{"compound": "NiAu2Zn3", "space_group": "P4/mmm", "method": "DFT (PBEsol)", "remark": "without LO-TO splitting", "highest zone-center phonon frequency [cm⁻¹]": 217}
{"compound": "ordered Sn0.75Si0.25O2", "space_group": "C222", "method": "DFT (PBEsol)", "mean electron effective mass [electron masses]": 0.26}
{"compound": "TiRuP", "space_group": "P-62m", "system": "(10-10) surface, 16.1 Å film", "method": "MACE-MPA-0 (machine-learned potential)", "surface energy [J/m²]": 2.09}
{"compound": "Zr2AgS4", "space_group": "Fd-3m", "system": "Se(S) defect, 1 of 32 replaced", "method": "HISS", "density of states within about 0.4 eV of the Fermi level [states/eV per atom]": 0.342}
{"compound": "LaScAl2", "space_group": "Fm-3m", "system": "Ti(Sc) defect, 1 of 8 replaced", "method": "HSE12s", "remark": "doubtful: a missing or small moment may come from starting with too little spin, or none", "density of states within about 0.4 eV of the Fermi level [states/eV per atom]": 0.448}
{"compound": "VAl5", "space_group": "P6322", "system": "(10-10) face, d_slab = 12.6 Å", "method": "r2SCAN meta-GGA", "remark": "doubtful", "mean distance to the nearest neighbour [Å]": 2.700, "distance between the film's outermost nuclei [Å]": 11.15, "shortest distance between two atoms [Å]": 2.673}
{"compound": "Mg2Sc3Ni2", "space_group": "Cmmm", "method": "DFT (PBEsol)", "calculated band gap [eV]": 0.00}
{"compound": "BiTeSe4", "space_group": "P-1", "system": "Ge substituting for Bi, 1 in 6", "method": "r2SCAN+D3(BJ)", "substitution energy [eV]": 0.10}